Computed values

V_O + Cl near the interface of o-Hf₀.₅Zr₀.₅O₂(100) on amorphous Al₂O₃, at a depth of 0.7 Å in amorphous Al₂O₃ from interface 1 / HSE06 (remark: one site in one model) / net spin magnetic moment in charge state +1: 0.00 μ_B / distance from the Cl atom to its nearest bonded neighbor, Al, in the +1 charge state: 2.213 Å / IAO atomic charge of Cl for the defect in charge state +1: -0.10 e
reaction Al(CH3CH(CH2)CH3)2F* → Al(CH3CH(CH2)CH3)F* + CH3CH(CH2)CH3* on Al-terminated D023-ZrAl3(110) / RPBE//rev-vdW-DF2 / activation barrier relative to the adsorbed reactant: 0.00 eV / apparent activation energy relative to the gas-phase reactant: -0.42 eV
4H-SiC (P6₃mc), As_Si–Be_Si center, 4H polytype, charge 0, spin 1/2, on the hexagonal site of Si and the quasi-cubic site of Si, about C1 symmetry, nucleus: Si with 4 C at 1.86 to 1.90 Å, 1.86 Å from the atom with the most spin, the highest in isotropic coupling's size of 3 such / r2SCAN on HSE06 geometries / Voronoi spin population of the atom: 0.003 electrons
single Hf adatom at an A step (with a square microfacet) of Ni(111) / transition-state theory on r2SCAN+rVV10 with RPBE's prefactor (remark: this method missed its lab check on barriers) / downhill hop rate across the step edge, per path, 25 °C: 0.00013 s⁻¹ / downhill hop rate across the step edge, per path, 100 °C: 0.19 s⁻¹ / downhill hop rate across the step edge, per path, 250 °C: 800 s⁻¹ / downhill hop rate across the step edge, per path, 400 °C: 81000 s⁻¹